Calculated properties

According to r²SCAN+rVV10, Zr2Co2SnTe (space group P-4m2, no. 115) (temperature: 300) has a r2SCAN Boltzmann-transport lattice thermal conductivity κl along the best-conducting direction at 300 K of 20.81 W m-1 K-1, a Tr(κL)/3 of the isotopically pure material at 300 K (BTE, r2SCAN functional) of 22.06 W m-1 K-1, a four-phonon contribution to the total scattering rate of heat-carrying phonons at 300 K (BTE, r2SCAN) of 4.4 %, a Λ50 at 300 K (phonon BTE, r2SCAN) of 38.4 nm, a lattice thermal conductivity κa at 300 K from r2SCAN BTE calculations of 20.36 W m-1 K-1 and a lattice thermal cond. κ_latt ∥ b (T = 300 K, r2SCAN, Boltzmann eq.) of 20.36 W m-1 K-1.
At the r²SCAN+rVV10 level, CsKSb (space group Pnma, no. 62) shows a r2SCAN Boltzmann-transport lattice thermal conductivity κl along the best-conducting direction at 300 K of 0.47 W m-1 K-1.
At the r²SCAN+rVV10 level, BaGe2 (space group Pnma, no. 62) (temperature: 300) shows a r2SCAN Boltzmann-transport lattice thermal conductivity κl along the best-conducting direction at 300 K of 1.29 W m-1 K-1, a Tr(κL)/3 of the isotopically pure material at 300 K (BTE, r2SCAN functional) of 1.17 W m-1 K-1, a four-phonon contribution to the total scattering rate of heat-carrying phonons at 300 K (BTE, r2SCAN) of 9.3 %, a Λ50 at 300 K (phonon BTE, r2SCAN) of 23.1 nm, a lattice thermal conductivity κa at 300 K from r2SCAN BTE calculations of 1.02 W m-1 K-1 and a lattice thermal cond. κ_latt ∥ b (T = 300 K, r2SCAN, Boltzmann eq.) of 1.29 W m-1 K-1.
According to r²SCAN+rVV10, Mg2CdZn2Se5 (space group Imm2) has a r2SCAN Boltzmann-transport lattice thermal conductivity κl along the best-conducting direction at 300 K of 7.97 W m-1 K-1.
According to r²SCAN+rVV10, CdSnP2 (space group P-4m2, no. 115) (temperature: 300) has a r2SCAN Boltzmann-transport lattice thermal conductivity κl along the best-conducting direction at 300 K of 20.44 W m-1 K-1, a Tr(κL)/3 of the isotopically pure material at 300 K (BTE, r2SCAN functional) of 20.81 W m-1 K-1, a four-phonon contribution to the total scattering rate of heat-carrying phonons at 300 K (BTE, r2SCAN) of 21.0 %, a Λ50 at 300 K (phonon BTE, r2SCAN) of 172.7 nm, a lattice thermal conductivity κa at 300 K from r2SCAN BTE calculations of 20.44 W m-1 K-1 and a lattice thermal cond. κ_latt ∥ b (T = 300 K, r2SCAN, Boltzmann eq.) of 20.44 W m-1 K-1. Measurements on CdSnP2 (chalcopyrite, I-42d) find a thermal conductivity of 14 W/(m K) (300 K).
At the r²SCAN level, triclinic WO3 shows a r2SCAN Boltzmann-transport lattice thermal conductivity κl along the best-conducting direction at 300 K of 8.77 W m-1 K-1.
According to r²SCAN, diamond-cubic Ge has a r2SCAN Boltzmann-transport lattice thermal conductivity κl along the best-conducting direction at 300 K of 62.39 W m-1 K-1.
According to r²SCAN, reidite (ZrSiO4) (space group I41/a) has a r2SCAN Boltzmann-transport lattice thermal conductivity κl along the best-conducting direction at 300 K of 18.24 W m-1 K-1.
According to r²SCAN, CuScTe2 (space group P3m1, no. 156) (temperature: 300) has a r2SCAN Boltzmann-transport lattice thermal conductivity κl along the best-conducting direction at 300 K of 3.96 W m-1 K-1, a Tr(κL)/3 of the isotopically pure material at 300 K (BTE, r2SCAN functional) of 3.69 W m-1 K-1, a four-phonon contribution to the total scattering rate of heat-carrying phonons at 300 K (BTE, r2SCAN) of 14.7 %, a Λ50 at 300 K (phonon BTE, r2SCAN) of 48.9 nm, a lattice thermal conductivity κa at 300 K from r2SCAN BTE calculations of 3.96 W m-1 K-1 and a lattice thermal cond. κ_latt ∥ b (T = 300 K, r2SCAN, Boltzmann eq.) of 3.96 W m-1 K-1.
At the r²SCAN level, ZnGa2SnN4 (space group I-4, no. 82) shows a r2SCAN Boltzmann-transport lattice thermal conductivity κl along the best-conducting direction at 300 K of 64.10 W m-1 K-1.
According to r²SCAN, normal spinel Mg2SnO4 (temperature: 300) has a r2SCAN Boltzmann-transport lattice thermal conductivity κl along the best-conducting direction at 300 K of 27.70 W m-1 K-1, a Tr(κL)/3 of the isotopically pure material at 300 K (BTE, r2SCAN functional) of 29.01 W m-1 K-1, a four-phonon contribution to the total scattering rate of heat-carrying phonons at 300 K (BTE, r2SCAN) of 2.8 %, a Λ50 at 300 K (phonon BTE, r2SCAN) of 140.6 nm, a lattice thermal conductivity κa at 300 K from r2SCAN BTE calculations of 27.70 W m-1 K-1 and a lattice thermal cond. κ_latt ∥ b (T = 300 K, r2SCAN, Boltzmann eq.) of 27.70 W m-1 K-1.
According to r²SCAN, CaPd3O6 (space group Cmmm) (temperature: 300) has a r2SCAN Boltzmann-transport lattice thermal conductivity κl along the best-conducting direction at 300 K of 47.03 W m-1 K-1, a Tr(κL)/3 of the isotopically pure material at 300 K (BTE, r2SCAN functional) of 44.76 W m-1 K-1, a four-phonon contribution to the total scattering rate of heat-carrying phonons at 300 K (BTE, r2SCAN) of 4.7 %, a Λ50 at 300 K (phonon BTE, r2SCAN) of 177.1 nm, a lattice thermal conductivity κa at 300 K from r2SCAN BTE calculations of 43.96 W m-1 K-1 and a lattice thermal cond. κ_latt ∥ b (T = 300 K, r2SCAN, Boltzmann eq.) of 37.01 W m-1 K-1.